Task: estimate the r²SCAN result for ScCo$_2$B$_2$ (I4/mmm).
Answer: average volume per atom 10.1 Å³/atom